Simulation summary

Task: estimate the r2SCAN result for an O atom (bonded to 3 In and 1 Zn; 2.83 Å from the defect) at interstitial H (charge -1; as H on metal; nearest metals In at 1.8 Å, Zn at 2.7 Å, In at 2.9 Å, In at 3.3 Å and Ga at 3.3 Å) in amorphous oxide with a metal composition of In:Ga:Zn = 10:1:1 (remark: such values missed their lab check; a learned potential made the glass; the structure isn't a minimum in HSE06; usually not the lowest form at this charge).
Answer: C_Q(¹⁷O) 3.26 MHz and asymmetry parameter η of the electric field gradient tensor 0.47

Task: estimate the r2SCAN result for Mn substituting for Al at the Σ3 (112)[11̄0] symmetric tilt grain boundary in IrAl with the CsCl structure (solute at its minimum-energy site, area per solute 0.88 nm²).
Answer: closest Mn-Al separation at the solute atom 2.58 Å, closest Mn-Ir separation at the solute atom 2.62 Å, Bader charge on the Mn solute atom 0.84 e, Hirshfeld magnetic moment of the Mn solute 3.81 μB and Voronoi atomic volume of segregated Mn 14.3 Å^3

Task: estimate the r2SCAN+rVV10 result for one chlorine atom on suspended defect-free monolayer 1H-WSe₂ (in the landing configuration) (remark: within the noise).
Answer: wavenumber of the guest's 2nd highest vibration in the harmonic approximation (sheet immobilised) 25 cm⁻¹ and partial-Hessian harmonic wavenumber of the guest, 3rd highest mode, imaginary reported as negative -28 cm⁻¹

Q: What does HSE06-D3(BJ)//r2SCAN+rVV10 give for the reaction O-H* + TaCl5 → O-TaCl4* + HCl (first ligand exchange) on amorphous Ta2O5 with 4.7 OH per nm² (1.27 nm² cell) (remark: r2SCAN+rVV10 missed its lab check on barriers; one patch of a glass that a learned potential made; other bonds change too)?
A: The forward barrier, highest climb from a minimum to a saddle point is 0.55 eV.

Q: What does PBEsol give for the band of the symmetric Si-H stretch of SiH3 bonded to Si (one mode per cell) at the reacting site after the step Si2H6(g) → SiH3* + SiH3* (at two bonded surface atoms (bare Si and bare Ge)) on otherwise hydrogen-terminated Si(110) surface (1.3 nm² supercell) (remark: the product may have lower forms)?
A: The average bond length for the stretching mode is 1.503 Å.

Q: What does r2SCAN on HSE06 geometries give for the Mg-Mn pair (Mg_{Ga}–Mn_{Ga}) in wurtzite GaN (charge 0, spin 3/2, about Cs symmetry, nucleus: N with 1 Mn at 1.81 Å, 2 Ga at 1.97 to 1.98 Å and 1 Mg at 2.12 Å, 1.81 Å from the atom with the most spin)?
A: The ¹⁴N quadrupole coupling constant e²qQ/h is 1.50 MHz and the Voronoi atomic spin population ρ is -0.043 electrons.

Task: estimate the RPBE on r2SCAN+rVV10 geometries result for a shorted capacitor of wurtzite Al0.67Sc0.33N (0001) between Ru(0001) electrodes (8 cation planes thick, ordered alloy with zigzag chains of the rarer cation, hcp Ru strained to fit the film, abrupt single-domain model, with 1 N added for each outermost cation at its top interface, at the bottom electrode) (remark: the same calculation in r2SCAN+rVV10 missed its lab check; includes any change in the interface's bonding).
Answer: change in electron barrier height on polarisation reversal (pointing away from the electrode minus towards it) -0.05 eV

Q: What does r2SCAN give for the N-Sn pair (N_{O}–Sn_{Ga}) in InGaZnO₄ (space group P2/m) (cation-ordered structure, O site coordinated by 2 Ga + 2 Zn (mean distance 2.03 Å), total magnetic moment 1 μB for q = +3 and 0 μB for q = +2) (remark: one charge is never the lowest (negative U); the pair isn't bound at some charges; one charge would lose its carrier to a band; such barriers missed their lab check, and real ones can be far lower)?
A: The Eb,n (classical, CC diagram, q = +3 before capture) is 0.18 eV and the hole capture barrier Eb (classical, CCD, initial charge state q = +2) is 0.48 eV.

Task: estimate the HSE06 result for a V_As–2H complex near the Al₂O₃/Ga-terminated GaAs(001) interface (d = 1.7 Å into GaAs, measured from interface 1 (Al₂O₃ on the upper, cation-terminated (001) face of GaAs)) (remark: one site in one model; the defect moves or rebonds away from this site; includes a wider rearrangement of the stack; not checked against measurements).
Answer: EB (positive = exothermic binding) from 2 atomic H, same charge 0 on both sides of the reaction 5.71 eV and dissociation energy into 2 free H atoms, Fermi level at the CBM of GaAs 5.80 eV

Task: estimate the r2SCAN + Landauer transport result for the B impurity in a Σ3 [11̄0](112) symmetric tilt boundary of FCC Cu (interstitial segregant, 6.39 atoms/nm² of boundary) (remark: this method missed its lab check on pure metals' clean boundaries; the solute changed the boundary's structure; may not be converged).
Answer: segregation-induced change in GB specific resistance 0.211 fΩ m², specific resistance 0.316 fΩ m², electron reflection coefficient R (mean) 26.3 % and Landauer conductance per unit cross-sectional area 0.8312 ×10¹⁵ S/m²

Q: What does r2SCAN-D4/SMD//B3LYP-D4 give for the oxidation of the Si–H bond in SiH₃-H by ClO⁻ in water (3 extra explicit H2O, [etchant] = 1 M, multistep oxidation pathway) (remark: this method missed its lab check; no saddle was found, so a constrained structure stands in for it)?
A: The activation free energy from the separated reactants to the first transition state (Si–O bond formation) at 25 °C is 58.7 kJ mol⁻¹.

Task: estimate the optB88-vdW//rev-vdW-DF2 result for HMe-amd* → Me-amd* + H* on the Co/Si-terminated CoSi₂(110) surface (HMe-amd: N,N'-dimethylacetamidine, Me-amd: N,N'-dimethylacetamidinate) (remark: not checked against measurements).
Answer: reaction energy relative to isolated adsorbed species, without coadsorbate interactions -0.19 eV

Task: estimate the rev-vdW-DF2 result for the reaction ScBr* → Sc* + Br* on Sc/Si-terminated ScSi(010) (axes c < a < b) (remark: this method missed its lab check).
Answer: barrier height from the adsorbed reactant to the transition state 0.59 eV

Task: estimate the DD-PBE0 on HSE06 geometries result for N on O's site next to a vacancy of Mg in MgO (space group Fm-3m) (charge -1, spin 1, about C2v symmetry, nucleus: O with 6 Mg at 2.08 to 2.14 Å, 2.93 Å from the atom with the most spin, mean of 2 alike).
Answer: a_iso(¹⁷O) -4.68 MHz, ¹⁷O anisotropic hfi parameter (A∥ − a)/2 -3.80 MHz, nuclear quadrupole coupling constant of ¹⁷O -0.87 MHz and Voronoi atomic spin population ρ 0.040 electrons

Task: estimate the DD-r2SCAN result for the Ge-Mg pair (Ge_{Si}–Mg_{Si}) in quartz (SiO₂) (space group P3₂21) (charge-state-specific ground-state geometry) (remark: its two charges lie on unlike sites or axes; not checked against measurements).
Answer: (-/0) level relative to the valence band maximum 3.63 eV

Q: What does r2SCAN give for a C vacancy near the interface of nitrided SiO2 on the polar faces of 4H-SiC (5.8 Å into the 4H-SiC from interface 2, the C face, (000-1), of 4H-SiC against nitrided SiO2, at a site bonded to 4 Si) (remark: one site in one model; shallow levels aren't counted)?
A: The equilibrium charge state for EF = E_VBM of 4H-SiC is 2 e and the stable defect charge in the n-type limit (EF = E_CBM) of 4H-SiC is -2 e.

Task: estimate the r2SCAN + T-matrix result for interstitial Ar in C (space group Fd-3m) (neutral) (remark: not checked against measurements).
Answer: first (lowest) phonon-scattering resonance frequency, from phase shifts, whether sharp or broad 8.1 THz

Q: What does r2SCAN give for diffusion of the Si self-interstitial along the (112)[1-10] symmetric tilt grain boundary in C11b MoSi2 (remark: not checked against measurements)?
A: The migration barrier in the easiest direction minus the bulk's, plus the segregation energy is -3.25 eV.

Task: estimate the rev-vdW-DF2 result for the reaction Ti(N(CH3)2)2Cl2* → Ti(N(CH3)2)Cl2* + N(CH3)2* on Al-terminated Al3Ti(110) precovered with 2.9 CH3CH(CH2)CH3 per nm² (1.4 nm² cell) (remark: the layer rearranges into a higher form than its reference, and a lower one may exist; the search may have missed a lower arrangement of the layer).
Answer: dTS(Ti-N), breaking bond 3.27 Å, imaginary frequency of the transition state (magnitude, rigid slab) 120 cm⁻¹ and zero-point energy contribution to the forward activation barrier -0.05 eV

Task: estimate the PBEsol on r2SCAN geometries result for vacancy-mediated migration of In in Mo₂C (space group Pbcn) (substituting for Mo, with an Mo vacancy partner, cell setting a < c < b) (remark: not checked against measurements).
Answer: Eb(solute–vacancy), with Eb > 0 for attraction 0.69 eV

Q: What does HSE06 on r2SCAN geometries give for a Ga atom (bonded to 5 O; to 4 O without the defect; 2.70 Å from the defect) at interstitial H (charge -1; as a hydroxyl; nearest metals Zn at 2.5 Å, Zn at 2.6 Å, Ga at 2.7 Å, In at 2.7 Å and In at 2.8 Å) in amorphous In-Ga-Zn oxide (In:Ga:Zn = 5:1:6) (remark: such values missed their lab check; a learned potential made the glass; it may ionize in a larger cell; metals trap two of the electrons, and in HSE06 such forms are almost never as stable as charge +1; includes a lasting rearrangement of the glass)?
A: The ⁷¹Ga quadrupolar coupling constant C_Q is 21.9 MHz.

Q: What does HSE06-D3(BJ)//r2SCAN+rVV10 give for the ligand transfer F* + Sn(acac)2 → acac* + SnF(acac), which hands acac to a top Sn atom (originally bonded to 5 O and 1 F) on fluorinated rutile SnO2(110), with 9.3 F per nm² (1.29 nm² cell) (remark: not checked against measurements; a structure isn't fully relaxed; its electronic state is in doubt; sensitive to the slab's thickness)?
A: The pre-reaction adsorption energy, negative for a bound state is -3.52 eV.

Task: estimate the r2SCAN result for In migration by the vacancy mechanism in IrSi (space group Pnma) (on Si's site, paired with a vacancy of Si, axes b < a < c, rich limits set by the pure elements or spontaneous vacancies, ignoring other compounds) (remark: this method missed its lab check; an upper bound; diffusion in real samples may be far faster).
Answer: diffusion activation energy at the equilibrium vacancy concentration under Ir-rich conditions 3.10 eV and diffusion activation energy at the equilibrium vacancy concentration under Si-rich conditions 4.56 eV

Q: What does HSE06 on r2SCAN geometries give for InGaZnO₄ in the R3m structure with 25% Pb occupancy of the Zn positions (dopant density 3.1×10²¹ cm⁻³) (Ga and Zn on separate crystal planes, periodically arranged neutral dopants, cell fixed to the undoped r2SCAN one, site point group m, spin-orbit interaction omitted) (remark: not checked against measurements; the host is distorted throughout the cell)?
A: The shift of the valence band maximum on doping, referenced to the host atomic cores is -0.262 eV, the fraction of spectral weight preserved at the valence band edge is 68 % and the Pb share of the VB edge is 0.8 %.

Task: estimate the r2SCAN result for the H-H pair (Hᵢ–Hᵢ) in alpha-quartz GeO₂ (charge 0, C2 symmetry, atom: the other of the defect's two H, with 1 H as neighbours).
Answer: on-site IFC along the stiffest principal axis (rest of the lattice fixed) 37.2 eV/Å², intermediate principal value of the onsite force-constant tensor Φii (all other atoms clamped) 2.00 eV/Å², on-site force constant along the softest direction (all other atoms fixed) 1.03 eV/Å² and harmonic zero-point energy difference (H minus D) 66 meV

Task: estimate the r2SCAN result for GaSb (space group F4̄3m) ((100) equi-biaxial tensile straining with free Poisson relaxation perpendicular to the plane).
Answer: mean in-plane Cauchy stress at a biaxial strain of 12% 6.71 GPa, mean in-plane Cauchy stress at a biaxial strain of 14% 7.09 GPa, mean in-plane Cauchy stress at a biaxial strain of 16% 7.25 GPa, mean in-plane Cauchy stress at a biaxial strain of 18% 7.21 GPa and mean in-plane Cauchy stress at a biaxial strain of 20% 5.92 GPa

Task: estimate the r2SCAN+rVV10 result for a single titanium atom on the (100) face of nickel (remark: this method missed its lab check on barriers).
Answer: Ed (hopping, easiest direction) 0.526 eV and adatom–substrate atom exchange barrier 1.173 eV

Task: estimate the r2SCAN result for BP (F-43m) with 3.12% of the P atoms replaced by Ge (1.3×10²¹ cm⁻³) (periodic dopants in the neutral charge state, lattice vectors of the r2SCAN-relaxed undoped host, spin-orbit effects omitted) (remark: not checked against measurements).
Answer: v_doped/v_undoped (band velocity at the Fermi surface, supercell folding corrected) 0.97, Fermi-surface spectral weight of the unfolded band 85 %, Ge-projected weight of the band at EF 7.2 % and percentage contribution of the replaced atom to the undoped band at the Fermi level 1.8 %

Q: What does HSE06 give for a C interstitial defect (Cᵢ) in luzonite Ga₀.₇₅Al₀.₂₅As (alloy with an ordered atomic arrangement) (remark: a lower state may be missing; a charge may not be stable; this method missed its lab check)?
A: The q_min (lowest stable charge state) is -2 e.

Q: What does r2SCAN with semicore states give for a Ga atom (bonded to 4 O at 1.81 to 1.89 Å) in amorphous oxide with a metal composition of In:Ga:Zn = 2:1:3 (non-defective cell, melt-quench realization 4) (remark: such values missed their lab check; a learned potential made the glass)?
A: The ⁷¹Ga quadrupolar coupling constant C_Q is 16.1 MHz.

Task: estimate the harmonic transition-state theory on optB88-vdW//rev-vdW-DF2 result for the surface reaction Mo(cyclo[CCHCHCHCHCH])(C₆H₆)_ads → Mo(C₆H₆)_ads + cyclo[CCHCHCHCHCH]_ads on Mo(110) (remark: the same calculation in rev-vdW-DF2 missed its lab check on barriers; an adsorbate's ring lies on the surface, and has nearly left its metal; the saddle has no imaginary mode on a rigid slab).
Answer: log10(kf/s⁻¹) at 200 °C 3.9

Task: estimate the r2SCAN+rVV10 result for the band of the Ir-C stretch of CH3 bonded to Ir (one mode per cell) at the reacting site after the step Pt(MeCp)Me3 → Pt(MeCp)Me2* + Me* on clean Ir(111) surface (1.0 nm² supercell) (remark: not checked against measurements; other bonds also changed, which the equation doesn't show; the product may have lower forms).
Answer: absolute IR intensity A per cell (E-field perpendicular to the surface) 0.0 km/mol